First-principles data

* ordered Rb1.5K0.5S in P-4m2: PET-MAD-S 1.6 (machine-learned potential) ΔH_f -1.2 eV per atom
* TiNi2Al3 in P4/mmm: PET-OMAD-S (machine-learned potential) volume 13 A^3/atom
* CaBeZn2O4 in I-42m: SevenNet-l3i5 (machine-learned potential) Hill shear modulus 34.18 GPa, modulus of elasticity (Hill average) 91.36 GPa, C11 244.2 GPa, C12 102.7 GPa, C13 110.6 GPa, C33 80.03 GPa
* D03 AlCu3: PET-OMat-S (machine-learned potential) lowest optical-branch frequency at the BZ center (negative for an imaginary mode) 155.1 cm-1
* ordered Sn0.25Si0.25Ge0.5 in Pm, +2% uniaxial strain along [010]: OFR2 volume 25 A^3/atom
* Ga2Au2SeTe3 in C2: r2SCAN meta-GGA (remark: without LO-TO splitting) highest Γ-point phonon frequency 215 cm-1
* K2N3Br in P4/mbm: PET-OMat-S (machine-learned potential) (remark: without LO-TO splitting) highest Γ-point phonon frequency 2159 cm-1
* NbAu2 in P6/mmm, at 12 GPa: optB86b-vdW density of states within about 0.2 eV of the Fermi energy 0.303 states/eV per atom, ⟨v_F⟩ 6.441 10⁵ m/s